Calculated properties

Formula; Symmetry; Theory; Result
C8H14N2O9; P21, #4; r2SCAN+rVV10; "2p orbital population per C atom (occupied states) 2.3; occupied C 2p band centre relative to the VBM -5.45 eV; 1s orbital population per H atom (occupied states) 0.5; occupied H 1s band centre relative to the VBM -6.28 eV; 2p orbital population per O atom (occupied states) 4.7; occupied O 2p band centre relative to the VBM -3.30 eV"
Al6Pd5Pt; Immm, #71; r²SCAN; "4d orbital population per Pd atom (occupied states) 9.4; DOS-weighted average of E − EF over occupied Pd 4d states -4.13 eV; 5d orbital population per Pt atom (occupied states) 9.1; DOS-weighted average of E − EF over occupied Pt 5d states -4.42 eV; 3p orbital population per Al atom (occupied states) 2.2; DOS-weighted average of E − EF over occupied Al 3p states -4.51 eV"
AsP; P21/m, #11; r2SCAN+rVV10; "4s orbital population per As atom (occupied states) 1.8; DOS-weighted average of E − EF over occupied As 4s states -11.13 eV; 4p orbital population per As atom (occupied states) 3.1; DOS-weighted average of E − EF over occupied As 4p states -4.33 eV; 3p orbital population per P atom (occupied states) 3.3; DOS-weighted average of E − EF over occupied P 3p states -4.65 eV"
Ba4C3Cs3F5O9; P63mc, #186; r²SCAN; "2p orbital population per O atom (occupied states) 4.9; occupied O 2p band centre relative to the VBM -2.71 eV; 2p orbital population per F atom (occupied states) 5.8; occupied F 2p band centre relative to the VBM -2.45 eV"
BaCaInMg; F-43m, #216; r²SCAN; "5p orbital population per Ba atom (occupied states) 6.0; DOS-weighted average of E − EF over occupied Ba 5p states -13.71 eV; 5s orbital population per In atom (occupied states) 1.6; DOS-weighted average of E − EF over occupied In 5s states -4.98 eV; 5p orbital population per In atom (occupied states) 3.5; DOS-weighted average of E − EF over occupied In 5p states -1.01 eV"
Ge4Rh6Y; P-6m2, #187; r²SCAN; "4p orbital population per Ge atom (occupied states) 2.7; DOS-weighted average of E − EF over occupied Ge 4p states -4.12 eV"
K6SrO4; P63mc; r²SCAN; "3p orbital population per K atom (occupied states) 6.0; occupied K 3p band centre relative to the VBM -13.30 eV; 2p orbital population per O atom (occupied states) 5.4; occupied O 2p band centre relative to the VBM -0.40 eV"
LaCuAl; C2/m; r²SCAN; "5d orbital population per La atom (occupied states) 2.3; DOS-weighted average of E − EF over occupied La 5d states -2.07 eV; 4f orbital population per La atom (occupied states) 0.2; DOS-weighted average of E − EF over occupied La 4f states -1.52 eV; 3d orbital population per Cu atom (occupied states) 9.7; DOS-weighted average of E − EF over occupied Cu 3d states -3.58 eV"